Task: estimate the DFT (r2SCAN) result for Al (Fm-3m) (under a constant hydrostatic pressure of 8 GPa, in shear on (111) along [11-2], other stresses relaxed, stress and strain counted from the hydrostatic state) (remark: past the first instability in r2SCAN).
Answer: strain enthalpy at 17.5% shear strain 56.6 meV atom⁻¹, strain enthalpy at 21% shear strain 73.4 meV atom⁻¹ and strain enthalpy at 24.5% shear strain 88.9 meV atom⁻¹

Q: What does DFT (r2SCAN) give for GaAs (F-43m) (under a constant hydrostatic pressure of 4 GPa, in tension along [111], other stresses relaxed, stress and strain counted from the hydrostatic state)?
A: The ΔH at tensile strain ε = 1% is 1.0 meV atom⁻¹, the ΔH at tensile strain ε = 2.5% is 6.5 meV atom⁻¹, the ΔH at tensile strain ε = 5% is 25.4 meV atom⁻¹, the ΔH at tensile strain ε = 7.5% is 55.4 meV atom⁻¹, the ΔH at tensile strain ε = 10% is 94.9 meV atom⁻¹ and the ΔH at tensile strain ε = 12.5% is 142.6 meV atom⁻¹.